Calculated properties

crystal & symmetry & case & functional & remark & result \\
\hline
hexagonal CaGaPb & P6$_3$/mmc & - & r2SCAN & - & electronic DOS in a window of about ±0.4 eV centered on the Fermi energy 0.119 states/eV per atom \\
orthorhombic SnGe$_2$Si$_2$ & Imm2 & uniaxial strain ε = +1.5% along [100] & PBEsol & - & electronic DOS in a window of about ±0.2 eV centered on the Fermi energy 0.042 states/eV per atom; energy difference ΔE with respect to the unstrained lattice 1.709 meV atom⁻¹; tension-positive uniaxial stress 1.603 GPa \\
CuZrF6 & P-31c & - & r2SCAN & - & E$_{form}$ -3.15 eV/atom \\
orthorhombic BaAuO$_2$ & Cmmm & - & GAM & - & compression modulus 67 GPa \\
orthorhombic V$_2$MoCoIr$_2$Si$_3$ & Amm2 & - & r2SCAN & - & magnetization M 0.54 Bohr magnetons per atom \\
tetragonal Rb$_2$CdGeTe$_4$ & I$\bar{4}$2m & - & HSE06 & - & theoretical minimum direct energy gap 1.732 eV \\
tetragonal YPd$_2$P$_2$ & P4/nmm & - & rSCAN & doubtful: it includes the strain energy of another functional's geometry & E$_{form}$ -0.95 eV/atom \\
Ca2CdTe3 & Immm & - & r2SCAN & without LO-TO splitting & highest Γ-point phonon frequency 179 cm⁻¹ \\
orthorhombic Pt$_5$Ag$_3$ & Amm2 & - & PET-OMat-S (machine-learned potential) & - & VRH shear modulus G 50.80 GPa; aggregate Young's modulus Y (VRH) 138.7 GPa; polycrystalline Poisson's ratio ν (Hill average) 0.365; v$_L$ (polycrystal) 3.794 km/s; transverse acoustic velocity v$_T$ in polycrystalline form 1.748 km/s; θ$_D$^el 231.7 K \\
tetragonal Ba$_2$CdSe$_2$F$_2$ & P$\bar{4}$m2 & - & PET-MAD-S 1.6 (machine-learned potential) & - & compression modulus 46 GPa \\
tetragonal Nb$_2$Mo$_5$ & I4/mmm & uniaxial strain ε = -0.8% along [110] & PBEsol & - & volume 15.8 Å³ per atom \\
hexagonal AlWMo$_2$Co$_{12}$ & P$\bar{6}$m2 & - & SCAN+rVV10 & doubtful: a missing or small moment may come from starting with too little spin, or none & electronic DOS in a window of about ±0.4 eV centered on the Fermi energy 0.883 states/eV per atom \\
tetragonal Ir$_3$Co$_4$Ni & P4mm & - & r2SCAN & doubtful & volume 12.4 Å³ per atom \\
cubic Mo$_3$Hg & Pm$\bar{3}$n & - & HSE06 & - & compression modulus 245 GPa \\
tetragonal Zr$_2$PtCo$_3$Si$_4$ & P$\bar{4}$m2 & - & HISS+SOC & - & theoretical band gap 0.00 eV \\
monoclinic Ba$_2$CaMoO$_6$ & C2/m & - & HSE06+BSE & - & binding energy of the first direct exciton 1.101 eV; energy of the lowest optically active exciton 3.104 eV \\
trigonal Y$_2$ZrO$_3$ & P$\bar{3}$m1 & - & optB86b-vdW & doubtful: it includes the strain energy of another functional's geometry & E$_{form}$ -2.90 eV/atom \\
tetragonal Al$_4$Bi$_2$SeS & I$\bar{4}$m2 & - & r2SCAN & - & E$_{form}$ -0.16 eV/atom \\
hexagonal Mn$_6$BGe$_2$ & P$\bar{6}$2m & - & r2SCAN & - & electronic DOS in a window of about ±0.2 eV centered on the Fermi energy 0.471 states/eV per atom; spin polarization ratio near the Fermi energy -36.32 %; maximum spin magnetic moment on a single atom 3.369 μB \\
Ta6Pt7 & R-3m & - & HSEsol & - & theoretical band gap 0.00 eV \\
tetragonal Cr$_3$Rh$_4$ & I4/mmm & - & LAK & - & electronic DOS in a window of about ±0.2 eV centered on the Fermi energy 0.878 states/eV per atom \\
NbMnPd6 & P4/mmm & - & PBEsol & - & electronic DOS in a window of about ±0.2 eV centered on the Fermi energy 0.357 states/eV per atom; spin polarization ratio near the Fermi energy 33.55 %; VRH shear modulus G 92.33 GPa; aggregate Young's modulus Y (VRH) 240.4 GPa; elastic tensor component C$_{11}$ 339.6 GPa; elastic tensor component C$_{12}$ 101.1 GPa \\
D019 WCo$_3$ & - & +2.4% biaxial strain parallel to (0001) & PBEsol & - & electronic DOS in a window of about ±0.2 eV centered on the Fermi energy 0.765 states/eV per atom; spin polarization ratio near the Fermi energy -10.17 %; maximum spin magnetic moment on a single atom 0.315 μB; mean in-plane stress σ$_∥$ (positive = tensile) 13.43 GPa \\
LuPt2Ni & P4/mmm & - & PBEsol+DMFT & - & largest long-lived d-shell local moment in the paramagnetic state 0.330 μB; largest instantaneous d-shell magnetic moment 1.021 μB; quasiparticle mass enhancement 1.790 \\